Task: estimate the r2SCAN result for Nb7Sn [I4/mmm] (+1.2% biaxial strain in the (110) plane).
Answer: density of states within about 0.2 eV of the Fermi level 1.147 states/eV per atom, energy relative to the unstrained cell 3.421 meV/atom and mean in-plane stress, positive in tension 2.390 GPa

Q: What does vdW-DF2 give for the titanium thallium indium nitride Ti6TlInN2 [P4/mmm] (remark: doubtful: the average over energy may be far from the value at the Fermi level itself, and can even change the other way)?
A: The density of states within about 0.2 eV of the Fermi level is 1.149 states/eV per atom.

Q: What does rev-vdW-DF2 give for Ge3S4Te2 [P3m1] (+0.5% (0001) biaxial strain)?
A: The density of states within about 0.2 eV of the Fermi level is 0.467 states/eV per atom, the energy relative to the unstrained cell is 0.501 meV/atom and the mean in-plane stress, positive in tension is 0.717 GPa.

Q: What does MVS give for Co3Ag2Cu2 [Cm] (at 5 GPa)?
A: The density of states within about 0.2 eV of the Fermi level is 0.708 states/eV per atom, the spin polarisation near the Fermi level is -64.25 % and the largest spin moment on one atom is 1.928 μB.

Q: What does HSE06 give for intermetallic TaCo [P4/nmm]?
A: The density of states within about 0.2 eV of the Fermi level is 0.420 states/eV per atom, the spin polarisation near the Fermi level is -32.25 % and the largest spin moment on one atom is 1.831 μB.

Task: estimate the r2SCAN result for ordered Ta0.5Nb0.5RuCu2 [Pmm2] (uniaxial strain ε = -2% along [001]).
Answer: density of states within about 0.2 eV of the Fermi level 0.631 states/eV per atom, energy relative to the unstrained cell 2.074 meV/atom and uniaxial stress, positive in tension -2.476 GPa

Q: What does optPBE-vdW give for intermetallic Pt5Pd2Zn [I4/mmm]?
A: The density of states within about 0.2 eV of the Fermi level is 1.004 states/eV per atom.

Task: estimate the PBEsol result for Cu4NiSn [C2] (on the lattice of Cu4AuSn).
Answer: density of states within about 0.2 eV of the Fermi level 0.436 states/eV per atom

Q: What does PBEsol give for intermetallic FeNi7 [P-6m2]?
A: The density of states within about 0.2 eV of the Fermi level is 1.412 states/eV per atom, the spin polarisation near the Fermi level is -75.45 % and the largest spin moment on one atom is 2.796 μB.

Q: What does WC give for the hafnium iron antimonide HfFeSb [P63mc]?
A: The density of states within about 0.2 eV of the Fermi level is 0.701 states/eV per atom, the spin polarisation near the Fermi level is -79.15 %, the largest spin moment on one atom is 0.924 μB, the magnetocrystalline anisotropy (positive for an easy axis) is -0.043 meV/atom, the magnetocrystalline anisotropy per volume (positive for an easy axis) is -0.398 MJ/m³ and the orbital moment of the most magnetic element is 0.052 μB.

Task: estimate the r2SCAN result for intermetallic Ba2Ag4InSn3 [P-4m2].
Answer: density of states within about 0.2 eV of the Fermi level 0.450 states/eV per atom, shear modulus (Hill average) 20.65 GPa, Young's modulus (Hill average) 54.87 GPa, elastic constant C11 89.62 GPa, elastic constant C12 21.02 GPa and elastic constant C13 45.26 GPa

Task: estimate the MS-PBEl result for intermetallic MgYCu4 [F-43m].
Answer: density of states within about 0.2 eV of the Fermi level 0.432 states/eV per atom

Task: estimate the PBEsol+SOC result for intermetallic VPt3 [Pm-3m].
Answer: density of states within about 0.2 eV of the Fermi level 1.058 states/eV per atom, largest spin moment on one atom 1.377 μB and largest orbital moment on one atom, in size 0.033 μB
Experimentally, VPt3 (phase not stated) has an ordered moment of 1 μB (for V, 1.7 K, atomically ordered).

Q: What does HSE06 give for intermetallic Ti2CoMg [F-43m] (remark: doubtful)?
A: The density of states within about 0.2 eV of the Fermi level is 0.327 states/eV per atom, the spin polarisation near the Fermi level is 35.87 % and the largest spin moment on one atom is 1.802 μB.

Task: estimate the LDA result for intermetallic Ti3NbCu2 [P4/mmm].
Answer: density of states within about 0.2 eV of the Fermi level 1.465 states/eV per atom

Task: estimate the r2SCAN result for the ruthenium palladium iridium silicide RuPd3Ir2Si3 [Amm2] (in the RuPd3Ni2Si3 lattice).
Answer: density of states within about 0.2 eV of the Fermi level 0.474 states/eV per atom, shear modulus (Hill average) 89.41 GPa, Young's modulus (Hill average) 245.9 GPa, Poisson's ratio (Hill average) 0.375, longitudinal speed of sound in a polycrystal 5.955 km/s and transverse speed of sound in a polycrystal 2.660 km/s

Q: What does HSE06 give for CdCu3S3Se [Pmm2]?
A: The density of states within about 0.2 eV of the Fermi level is 0.524 states/eV per atom.

Q: What does r2SCAN give for intermetallic MoRh2Co [Cmcm]?
A: The density of states within about 0.2 eV of the Fermi level is 0.542 states/eV per atom, the spin polarisation near the Fermi level is 8.56 % and the largest spin moment on one atom is 1.513 μB.

Q: What does r²SCAN+rVV10 give for the gold indium tin antimonide Au4InSn2Sb [I4/mmm]?
A: The density of states within about 0.2 eV of the Fermi level is 0.404 states/eV per atom.

Q: What does mBEEF give for the molybdenum cobalt nickel silicide Mo3Co2NiSi3 [P3m1] (+2% strain along the [1-100] axis, no transverse cell relaxation)?
A: The density of states within about 0.2 eV of the Fermi level is 0.550 states/eV per atom.

Task: estimate the LDA result for IrCo2GeSi2 [Amm2].
Answer: density of states within about 0.2 eV of the Fermi level 0.666 states/eV per atom, largest spin moment on one atom 0.000 μB and spin polarisation near the Fermi level -6.88 %

Task: estimate the r2SCAN result for intermetallic La2AgAuIn4 [Amm2].
Answer: density of states within about 0.2 eV of the Fermi level 0.433 states/eV per atom

Q: What does PBEsol give for the yttrium manganese germanide YMnGe2 [Cmcm] (remark: not the ground state)?
A: The density of states within about 0.2 eV of the Fermi level is 0.623 states/eV per atom, the spin polarisation near the Fermi level is -28.07 %, the shear modulus (Hill average) is 27.87 GPa, the Young's modulus (Hill average) is 76.39 GPa, the largest spin moment on one atom is 2.033 μB and the Poisson's ratio (Hill average) is 0.370.

Q: What does WC give for the yttrium copper oxide YCuO3 [Pm-3m]?
A: The density of states within about 0.2 eV of the Fermi level is 0.203 states/eV per atom.